First-principles data

[GGA-PBE] SbNbO4 (space group Cmmm): calculated lowest direct bandgap = 0.346 eV; vs lab value: SbNbO4 (Pna21): band gap = 3.12 eV (powder)
[HSE06@PBE] RbLaAsCl (space group R3m), -0.5% biaxial strain in the (0001) plane: calculated lowest direct bandgap = 2.579 eV